WC run on Ba2GaNbO6 in Pmm2 finished: effective mass of electrons = 0.66 m_e
GFN1-xTB (tight binding) run on GeSi4 in R3m finished: effective mass of electrons = 0.35 m_e
DFT-PBE run on YInSi2O7 in C2 finished: effective mass of electrons = 0.47 m_e
PBE+D3(BJ) run on Mo4SSe5Te2 in P3m1, P3m1 chemical order, 12% hetero-pairs finished: effective mass of electrons = 0.62 m_e
PBE+D3(BJ) run on Sr3SiSe in P3m1, under 2 GPa finished: effective mass of electrons = 0.30 m_e
DFT-PBEsol run on Ga5AlAs6 in P3m1, -2.4% biaxial strain parallel to (0001) finished: effective mass of electrons = 0.05 m_e
DFT-PBEsol run on vacancy-ordered double perovskite Cs2PtI6 finished: effective mass of electrons = 0.32 m_e
DFT-PBEsol run on SrCd2F6 in P-3m1 finished: effective mass of electrons = 0.50 m_e
DFT-PBEsol run on WO2, two-dimensional crystal finished: effective mass of electrons = 0.37 m_e
SCAN run on MgZn3O4 in Pmm2, +0.75% biaxial strain in the (001) plane finished: effective mass of electrons = 0.24 m_e
MS2 run on Li2NbBiO6 in R-3 finished: effective mass of electrons = 0.63 m_e
DFT-PBEsol run on ZnIn2Se4 in Aem2 finished: effective mass of electrons = 0.10 m_e